{"formula": "Si", "case": "substitutional Al, charge -1, no free-carrier scattering, 1e20 defects/cm³", "xc": "PBEsol (partly with r2SCAN force constants) + T-matrix and Boltzmann transport", "remark": "the same calculation in r2SCAN missed its lab check on dopants that give free carriers", "lattice thermal conductivity at 300 K (with only the defect's mass change) [W/(m K)]": 131, "lattice thermal conductivity at 300 K (with only the defect's force-constant change) [W/(m K)]": 107}
{"formula": "β-Si3N4", "sg": "P63/m, #176", "case": "Re-for-Si substitution, net spin 0 μB at charge -3 and 1 μB at charge -4", "xc": "DFT-HSE06", "remark": "one charge is never the lowest (negative U); an unsure charge correction; such barriers missed their lab check, and real ones can be far lower", "classical capture barrier from the configuration-coordinate curves (electron capture at charge -3) [eV]": 0.10, "Marcus capture barrier (electron capture at charge -3) [eV]": 0.09}
{"formula": "amorphous In-Ga-Zn oxide (In:Ga:Zn = 1:2:1)", "case": "Zn atom (bonded to 4 O; 3.78 Å from the defect) at an O vacancy holding two H (charge 0; as two H on metals; the missing O was bonded to 1 In, 2 Ga and 1 Zn; nearest metals Zn at 1.9 Å, Ga at 2.0 Å, In at 2.2 Å, Ga at 3.0 Å and Ga at 3.2 Å)", "xc": "DFT-r2SCAN", "remark": "not checked against measurements; a learned potential made the glass; includes a lasting rearrangement of the glass; with the core hole its sign may differ", "initial-state Zn 1s binding-energy shift (relative to its element's mean in the defect-free film) [eV]": -0.09, "initial-state Zn 1s binding-energy shift (relative to the same atom without the defect) [eV]": -0.10}
{"formula": "amorphous Al2O3 with 7.2 OH per nm²", "case": "I atom (bonded to Ti) of intact adsorbed TiI4, coverage 0.90 per nm²", "xc": "PBEsol ΔSCF on r2SCAN+rVV10 geometries", "remark": "not checked against measurements; one small patch, and a learned potential made the glass; the surface is metastable, as it has a lower form; partly dissociated, with a bond stretched by over 18%; a bond of the surface opens", "core-level I 3d5/2 binding-energy shift (relative to I bonded to Ti in gaseous titanium tetraiodide) [eV]": -2.74}
{"formula": "alpha-quartz SiO2", "sg": "P3221", "case": "C on Si's site next to F on O's site, in its lowest form at each charge", "xc": "DFT-r2SCAN", "remark": "depends on the cell's size; its two charges lie on unlike sites or axes; not checked against measurements", "pressure coefficient of the transition level's height above the valence band (0/-1) [meV/GPa]": -164, "pressure coefficient of the transition level's depth below the conduction band (0/-1) [meV/GPa]": 257}
{"formula": "H-covered Si(110)", "case": "neutral Ge atom on Si's site, 1.25 nm² cell", "xc": "HSE06-D3(BJ)//r2SCAN+rVV10", "remark": "r2SCAN+rVV10 missed its lab check", "segregation energy from the sixth atomic layer to the top atomic layer (negative if favourable) [eV]": 0.11, "segregation energy from the sixth atomic layer to the second atomic layer (negative if favourable) [eV]": 0.00, "segregation energy from the sixth atomic layer to the third atomic layer (negative if favourable) [eV]": 0.00, "segregation energy from the sixth atomic layer to the fourth atomic layer (negative if favourable) [eV]": 0.00}
{"formula": "H-transfer step from adsorbed AlH2 to the Cu(111) surface, AlH2* → AlH* + H*", "xc": "optB88-vdW//rev-vdW-DF2", "remark": "the same calculation in rev-vdW-DF2 missed its lab check", "activation barrier from the adsorbed reactant [eV]": 0.07}
{"formula": "beta-Ga2O3", "sg": "C2/m", "case": "vacancy of O next to a vacancy of O, on the O site with 3 Ga neighbours at a mean 1.87 Å and the O site with 3 Ga neighbours at a mean 1.87 Å, net spin 1 μB at charge +1 and 0 μB at charge 0, in a metastable form at charge +1", "xc": "DFT-r2SCAN", "remark": "one charge is never the lowest (negative U); such barriers missed their lab check, and real ones can be far lower", "classical capture barrier from the configuration-coordinate curves (electron capture at charge +1) [eV]": 0.09, "Marcus capture barrier (electron capture at charge +1) [eV]": 0.16}